First-principles data

With BEEF-vdW, we obtain for LaAu<sub>6</sub> (space group C2/c, #15) a DOS near E<sub>F</sub> (about ±0.4 eV) of 0.383 states/eV per atom. With GGA-PBEsol, we obtain for Al<sub>B</sub> (site 3 of 3) in Hf<sub>2</sub>B<sub>3</sub> (space group Cmcm, #63) (1 in 30) a DOS near E<sub>F</sub> (about ±0.4 eV) of 0.296 states/eV per atom. With vdW-DF-cx, we obtain for N substituting for O in Sr2ZrAlO6 (space group I4/mmm) (1 in 18) a DOS near E<sub>F</sub> (about ±0.4 eV) of 0.456 states/eV per atom. Calculations on TiCu<sub>4</sub>Al (space group Cmmm, #65) with GGA-PBEsol yield a DOS near E<sub>F</sub> (about ±0.4 eV) of 0.316 states/eV per atom. With r²SCAN, we obtain for C<sub>N</sub> (next to 6 Mo) in TiMoAlN (space group P-3m1, #164) (1 in 8) a DOS near E<sub>F</sub> (about ±0.4 eV) of 0.539 states/eV per atom. With r²SCAN, we obtain for Hf<sub>4</sub>SiN<sub>3</sub> (space group P6<sub>3</sub>/mmc, #194) (remark: doubtful: the k-mesh, or the interpolation on it, may be too coarse) a DOS near E<sub>F</sub> (about ±0.4 eV) of 0.356 states/eV per atom. With r2SCAN+rVV10, we obtain for neutral Zr<sub>Nb</sub> in Zr<sub>4</sub>NbN<sub>4</sub> (space group I4/m, #87) (36-atom cell) a DOS near E<sub>F</sub> (about ±0.4 eV) of 0.341 states/eV per atom. With optB88-vdW, we obtain for neutral Sn<sub>Sb</sub> (site 2 of 3) in Ba<sub>2</sub>Sn<sub>2</sub>Sb<sub>3</sub> (space group P-1, #2) (28-atom cell) a DOS near E<sub>F</sub> (about ±0.4 eV) of 0.327 states/eV per atom. Calculations on Ga<sub>Si</sub> in PtSi<sub>2</sub> (space group Pnnm, #58) (1 in 16) with r2SCAN+SOC yield a DOS near E<sub>F</sub> (about ±0.4 eV) of 0.322 states/eV per atom. With r2SCAN+SOC, we obtain for Mg<sub>Zn</sub> (site 1 of 2) in Au<sub>8</sub>AgZn<sub>5</sub> (space group I-4, #82) (1 in 10) a DOS near E<sub>F</sub> (about ±0.4 eV) of 0.271 states/eV per atom. Calculations on neutral N<sub>i</sub> in VCr<sub>2</sub>AlB<sub>4</sub> (space group Pmmm, #47) (32-atom cell) with GGA-PBEsol yield a DOS near E<sub>F</sub> (about ±0.4 eV) of 0.354 states/eV per atom. With GGA-PBEsol, we obtain for Y3Ir2Ga9 (space group C2/m) a DOS near E<sub>F</sub> (about ±0.4 eV) of 0.262 states/eV per atom. Calculations on Hf<sub>3</sub>Co<sub>4</sub>Ge<sub>4</sub> (space group Immm, #71) with GGA-PBEsol yield a DOS near E<sub>F</sub> (about ±0.4 eV) of 0.686 states/eV per atom. With r2SCAN+SOC, we obtain for neutral Pt<sub>Au</sub> in Sc<sub>4</sub>Pt<sub>2</sub>AuAg (space group R-3m, #166) (32-atom cell) a DOS near E<sub>F</sub> (about ±0.4 eV) of 0.640 states/eV per atom. With r²SCAN, we obtain for Ag<sub>Zn</sub> in AuCu<sub>4</sub>Zn<sub>4</sub> (space group I4/mmm, #139) (1 in 12) (remark: doubtful) a DOS near E<sub>F</sub> (about ±0.4 eV) of 0.288 states/eV per atom. Calculations on Mn5Si3-type Y<sub>5</sub>Si<sub>3</sub> with WC yield a DOS near E<sub>F</sub> (about ±0.4 eV) of 0.677 states/eV per atom. With GGA-PBEsol, we obtain for Ti<sub>3</sub>PtO (space group I4/mcm, #140) a DOS near E<sub>F</sub> (about ±0.4 eV) of 0.953 states/eV per atom. Calculations on ScFe<sub>2</sub>CP (space group Cmcm, #63) with GGA-PBEsol yield a DOS near E<sub>F</sub> (about ±0.4 eV) of 0.594 states/eV per atom. Calculations on BaYP<sub>2</sub>O<sub>8</sub> (space group P-3m1, #164) with vdW-DF3-opt2 yield a DOS near E<sub>F</sub> (about ±0.4 eV) of 0.765 states/eV per atom. With r2SCAN+SOC, we obtain for Cd<sub>Mg</sub> (site 2 of 6) in Mg<sub>4</sub>YCu (space group Cmmm, #65) (1 in 32) a DOS near E<sub>F</sub> (about ±0.4 eV) of 0.493 states/eV per atom. Calculations on La<sub>2</sub>Au<sub>4</sub>Ga<sub>3</sub>Sb (space group P-4m2, #115) with r²SCAN yield a DOS near E<sub>F</sub> (about ±0.4 eV) of 0.457 states/eV per atom. With r2SCAN+SOC, we obtain for a neutral Sc-on-Pd antisite (4-fold site) in Sc2HfPd3Ge3 (space group Amm2) (36-atom cell) a DOS near E<sub>F</sub> (about ±0.4 eV) of 0.481 states/eV per atom. With GGA-PBEsol, we obtain for S<sub>Sb</sub> (6-fold site) in super-Cmcm InSb (1 in 12) a DOS near E<sub>F</sub> (about ±0.4 eV) of 0.367 states/eV per atom. With optPBE-vdW, we obtain for Au<sub>4</sub>CuSn<sub>3</sub> (space group P-6m2, #187) a DOS near E<sub>F</sub> (about ±0.4 eV) of 0.392 states/eV per atom. Calculations on Nb<sub>Pt</sub> (site 1 of 2) in VPt<sub>3</sub>S<sub>8</sub> (space group P-3m1, #164) (1 in 9) with r²SCAN yield a DOS near E<sub>F</sub> (about ±0.4 eV) of 0.327 states/eV per atom and a maximum local spin moment of 1.336 Bohr magnetons. With r²SCAN, we obtain for neutral Pd<sub>Te</sub> (site 1 of 2) in SrPdTe (space group P-6m2, #187) (36-atom cell) a DOS near E<sub>F</sub> (about ±0.4 eV) of 0.105 states/eV per atom. Calculations on Hf<sub>4</sub>Ag<sub>3</sub>AuCu<sub>16</sub> (space group P-43m, #215) with r²SCAN yield a DOS near E<sub>F</sub> (about ±0.4 eV) of 0.416 states/eV per atom and a mixing energy relative to HfAuCu<sub>4</sub> and HfAgCu<sub>4</sub> in the F-43m structure of -0.973 meV per atom. With LDA, we obtain for Ti<sub>2</sub>Ag (space group I4/mmm, #139) a DOS near E<sub>F</sub> (about ±0.4 eV) of 0.841 states/eV per atom. With GGA-PBEsol, we obtain for TiTa3V8 (space group P3m1) a DOS near E<sub>F</sub> (about ±0.4 eV) of 1.177 states/eV per atom. With TM, we obtain for W<sub>Ti</sub> (site 1 of 2) in gamma-Ti<sub>3</sub>O<sub>5</sub> (space group C2/c, #15) (16.7% W) a DOS near E<sub>F</sub> (about ±0.4 eV) of 0.445 states/eV per atom. Calculations on Hf<sub>4</sub>TaNbSe<sub>6</sub>Te<sub>6</sub> (space group P1, #1) with rev-vdW-DF2 yield a DOS near E<sub>F</sub> (about ±0.4 eV) of 0.413 states/eV per atom. With HSE, we obtain for a neutral Cu-on-Au antisite (site 3 of 3) in Ca6Au5Cu (space group C2/m) (36-atom cell) a DOS near E<sub>F</sub> (about ±0.4 eV) of 0.579 states/eV per atom.